Calculated properties

orthorhombic calcium copper oxide Ca2Cu3O5(100) surface (space group Cmmm), thickness t = 3.8 Å; DFT-PBEsol; work function Φ 4.7 eV
Ca2Al2Se5 (space group P-3m1), neutral Ca vacancy, 36-atom cell, from the pure elements; optB88-vdW (remark: doubtful: it includes the strain energy of another functional's geometry); E_form 5.9 eV
V3O7 (space group Pmmn); MS1; computed largest E_g near the Fermi energy 1.601 eV; computed gap between the highest occupied and lowest unoccupied levels 0.548 eV
calcium titanium fluoride CaTiF6, film, in (001) orientation,, approx. thickness 8 Å, H instead of the outermost F; rev-vdW-DF2; computed lowest direct band-gap energy E_dir 2.592 eV
monoclinic SnSeO5 (space group C2/c); WC; heat of formation -0.6 eV atom⁻¹
orthorhombic magnesium cadmium zinc sulfide Mg2Cd2ZnS5 (space group Imm2), arsenic-for-sulfur substitution (site 5 of 5), 1/15 substitution; DFT-r2SCAN; total spin moment per cell 1 μB; maximum local spin moment 0.376 μB
cubic molybdenum manganese iridium silicide MoMnIrSi(110) surface (space group F-43m), thickness t = 4.2 Å; TM (remark: doubtful); work function Φ 4.6 eV
cubic ordered Ba0.75Sr0.25Au (space group Im-3m), neutral strontium on the barium site, 32-atom host supercell; HSEsol; near-Fermi-level density of states (DOS, window half-width ≈ 0.4 eV) 0.658 states/eV per atom
rhombohedral ScPt4Al3 intermetallic (space group R-3m), (11-20) slab, thickness t = 4.3 Å; DFT-PBEsol; γ_surf 1.6 J/m^2
trigonal Nb3MoCo8 intermetallic (space group P3m1), copper-for-cobalt substitution (site 4 of 4), Cu doping level: 12.5%; DFT-PBEsol; near-Fermi-level density of states (DOS, window half-width ≈ 0.4 eV) 1.473 states/eV per atom; total spin moment per cell 0.000 μB; maximum local spin moment 0.000 μB
rhombohedral scandium rhodium silicide ScRh3Si7 (space group R-3c), gallium-for-silicon substitution (9-fold site), 1/28 substitution; DFT-r2SCAN; near-Fermi-level density of states (DOS, window half-width ≈ 0.4 eV) 0.096 states/eV per atom
In5GaP4Sb2 (space group Cm), neutral In vacancy (site 1 of 5), 36-atom cell; DFT-HSE06; computed gap between the highest occupied and lowest unoccupied levels 0.000 eV